DFT results

MgPt<sub>6</sub>Sb (space group Fm-3m) / DFT (r2SCAN) / average Bader volume per Mg atom 5.1 Å^3 / average Bader volume per Pt atom 17.9 Å^3 / average Bader volume per Sb atom 14.2 Å^3
C<sub>12</sub>H<sub>36</sub>AgBiI<sub>12</sub>N<sub>4</sub> (space group P-1) / r2SCAN+rVV10 / average Bader volume per Ag atom 23.6 Å^3 / average Bader volume per Bi atom 24.4 Å^3 / average Bader volume per C atom 8.8 Å^3 / average Bader volume per N atom 12.5 Å^3 / average Bader volume per H atom 5.5 Å^3 / average Bader volume per I atom 47.6 Å^3
UB<sub>2</sub> (space group P6/mmm) / DFT (r2SCAN) / average Bader volume per U atom 16.9 Å^3 / average Bader volume per B atom 8.3 Å^3
Ba<sub>3</sub>Ir<sub>2</sub>O<sub>7</sub> (space group I4/mmm) / DFT (r2SCAN) / average Bader volume per Ba atom 21.9 Å^3 / average Bader volume per Ir atom 11.8 Å^3 / average Bader volume per O atom 12.0 Å^3
MoPd4 (space group I4/m) / DFT (r2SCAN) / average Bader volume per Mo atom 13.4 Å^3 / average Bader volume per Pd atom 15.2 Å^3
Sr<sub>2</sub>PuRuO<sub>6</sub> (space group P2<sub>1</sub>/c) / r2SCAN+U / average Bader volume per Sr atom 16.4 Å^3 / average Bader volume per Pu atom 15.5 Å^3 / average Bader volume per Ru atom 10.7 Å^3 / average Bader volume per O atom 13.3 Å^3
Rb<sub>2</sub>InRhO<sub>4</sub> (space group P-3m1) / DFT (r2SCAN) / average Bader volume per Rb atom 20.2 Å^3 / average Bader volume per In atom 12.1 Å^3 / average Bader volume per Rh atom 13.4 Å^3 / average Bader volume per O atom 12.4 Å^3
BaCaMg<sub>2</sub>Rh (space group P4/mmm) / DFT (r2SCAN) / average Bader volume per Ba atom 35.3 Å^3 / average Bader volume per Ca atom 17.7 Å^3 / average Bader volume per Mg atom 15.8 Å^3 / average Bader volume per Rh atom 63.5 Å^3
Nb<sub>2</sub>Pd<sub>9</sub>Bi (space group P4/mmm) / DFT (r2SCAN) / average Bader volume per Nb atom 12.8 Å^3 / average Bader volume per Pd atom 16.3 Å^3 / average Bader volume per Bi atom 20.4 Å^3
Ca4CdO5 (space group C2/m) / DFT (r2SCAN) / average Bader volume per Ca atom 11.4 Å^3 / average Bader volume per Cd atom 15.1 Å^3 / average Bader volume per O atom 15.0 Å^3
Ba<sub>3</sub>Cu<sub>4</sub>As<sub>4</sub> (space group C2/m) / DFT (r2SCAN) / average Bader volume per Ba atom 27.1 Å^3 / average Bader volume per Cu atom 17.2 Å^3 / average Bader volume per As atom 27.7 Å^3
CaCo<sub>2</sub>Ga<sub>2</sub>B (space group P4/mmm) / DFT (r2SCAN) / average Bader volume per Ca atom 12.9 Å^3 / average Bader volume per Co atom 12.9 Å^3 / average Bader volume per Ga atom 17.9 Å^3 / average Bader volume per B atom 10.1 Å^3